Within r2SCAN+rVV10, ZB AlN containing 12.5% zinc and 4.17% tungsten (cation basis) (zero external stress, random alloy modelled by one Al$_{40}$Zn$_6$W$_2$N$_{48}$ SQS) is found to have an effective coordination of N atoms of 3.9 and an average bond length of N of 1.900 angstrom.